Calculated properties

Crystal; Symmetry; System; Functional; Remark; Result; observed
Mg2Pb5S7; C2/m; -; DFT-HSE06; -; "theoretical largest energy gap near the Fermi level 0.573 eV; theoretical E_LUMO − E_HOMO 0.573 eV"; -
ZrO2; Pca21; V substituting for Zr, 1 in 16; DFT-HSE06; -; "theoretical largest energy gap near the Fermi level 3.385 eV; theoretical E_LUMO − E_HOMO 3.385 eV; total magnetic moment per cell 1 μ_B; largest atomic spin magnetic moment 0.822 μ_B"; undoped ZrO2 (phase not stated): band gap 5.6 eV (nominal reported gap)
ScMnO3; P2_1/c; N_O defect (site 1 of 3), 1 of 24 replaced; r2SCAN+rVV10; not the ground state; "theoretical largest energy gap near the Fermi level 0.584 eV; theoretical E_LUMO − E_HOMO 0.584 eV"; -
Cu2Al2SSe3; C2; As substituting for Se (site 2 of 2), 1 in 18; r2SCAN+D3(BJ); -; "theoretical largest energy gap near the Fermi level 1.652 eV; theoretical E_LUMO − E_HOMO 0.000 eV"; -
La3SiN3O2; Fmm2; -; DFT-HSE06; -; "theoretical largest energy gap near the Fermi level 2.491 eV; theoretical E_LUMO − E_HOMO 2.491 eV"; -
Ag2HPO4; P3112; -; DD-r2SCANH; -; "theoretical largest energy gap near the Fermi level 4.281 eV; theoretical E_LUMO − E_HOMO 4.281 eV"; -
Cd2Zn5S6Se; R3m; neutral Zn-on-Cd antisite (next to 4 S), 42-atom cell; SCAN0; -; "theoretical largest energy gap near the Fermi level 2.711 eV; theoretical E_LUMO − E_HOMO 2.711 eV"; -
NiTe2V2O10; P-1; neutral Vac_O defect (next to 1 Ni and 2 Te), 30-site supercell; DFT-HSE06; -; "theoretical largest energy gap near the Fermi level 1.475 eV; theoretical E_LUMO − E_HOMO 1.475 eV; total magnetic moment per cell 4 μ_B; largest atomic spin magnetic moment 1.705 μ_B"; -
Ga2S2Te; I4_1md; P_Ga defect, 1 of 12 replaced; DFT-HSE06; -; "theoretical largest energy gap near the Fermi level 2.340 eV; theoretical E_LUMO − E_HOMO 2.340 eV"; -
Ca2AgBiSe4; P2/m; -; DFT-r2SCAN; -; "theoretical largest energy gap near the Fermi level 1.095 eV; theoretical E_LUMO − E_HOMO 1.095 eV"; -
K3TaNb2O9; Pm; -; RS-DDH; -; "theoretical largest energy gap near the Fermi level 3.975 eV; theoretical E_LUMO − E_HOMO 3.975 eV"; -
LiLuC2O6; R-3; Hg substituting for Li, 1 in 4; DFT-HSE06; doubtful; theoretical largest energy gap near the Fermi level 2.717 eV; -